DFT results

At the LDA level, NbZrN$_{2}$ [P$\bar{6}$m2, #187] (remark: doubtful) shows a mean Fermi speed of 4.266 10⁵ m/s. According to WC, L10 AuCu [P4/mmm] (+0.8% uniaxial strain along [110]) (remark: doubtful) has a mean Fermi speed of 9.422 10⁵ m/s. At the GGA-PBEsol level, CrSe [P63/mmc] (remark: doubtful) shows a mean Fermi speed of 3.525 10⁵ m/s. According to r²SCAN, Sr$_{2}$CoGe [R3m, #160] (+2% [0001] uniaxial strain) (remark: doubtful) has a mean Fermi speed of 3.010 10⁵ m/s. At the LDA (VWN) level, Re$_{3}$Si [Fm$\bar{3}$m, #225] (using the Ti$_{3}$Si cell parameters) (remark: doubtful) shows a mean Fermi speed of 3.348 10⁵ m/s. According to GGA-PBEsol, PuIn3 [Pm-3m] (remark: not the ground state) has a mean Fermi speed of 1.466 10⁵ m/s. At the r²SCAN level, ZrPo [P6$_{3}$/mmc, #194] shows a mean Fermi speed of 1.725 10⁵ m/s. According to HSE, HfPo [P63/mmc] (remark: doubtful) has a mean Fermi speed of 5.445 10⁵ m/s. According to r2SCAN+D4, CdGa3 [Cmmm] (remark: doubtful) has a mean Fermi speed of 12.05 10⁵ m/s.